Simulation summary

According to MS1, the TiNiAl₂(110) surface (P4/mmm) (8.0 Å thick) (remark: doubtful: it includes the strain energy of another functional's geometry) has a surface energy of 1.9 J/m2. According to HSE12, the RhCu₅(101̄0) surface (R32) (3.8 Å thick) has a work function Φ of 4.6 eV. At the DFT (r2SCAN) level, Pb substituting for Bi in Ti₆PdBi (Pm3̄) (1 in every 4 substituted) shows a ΔE_sub of 0.2 eV. According to hybrid DFT (HSE06), a neutral Ta vacancy in TiTaCu2Ge4 (P4mm) (32-atom cell, from the pure elements) (remark: doubtful: it includes the strain energy of another functional's geometry) has a formation energy E_f of 2.7 eV.